Simulation summary

crystal  case  functional  remark  base-10 logarithm of the per-site net rate in s⁻¹ at 150 °C, assuming no competing reactions  base-10 logarithm of the per-site net rate in s⁻¹ at 250 °C, assuming no competing reactions  base-10 logarithm of the per-site net rate in s⁻¹ at 350 °C, assuming no competing reactions  base-10 logarithm of the per-site net rate in s⁻¹ at 450 °C, assuming no competing reactions
OH-terminated amorphous Al2O3 (7.2 OH nm⁻²)  reaction O-H* + SiMe2(tBu)(NMe2) → O-SiMe2(tBu)* + HNMe2 (SiMe2(tBu)(NMe2) = (tert-butyl)(dimethylamino)dimethylsilane), 1.11 nm² cell, gas at 10 Pa  transition-state theory on r2SCAN+rVV10  this method missed its lab check on sticking probabilities; one patch of a glass that a learned potential made; the saddle may be that of another motion; the slab has a lower form  -7.5  -6.8  -6.4  -6.0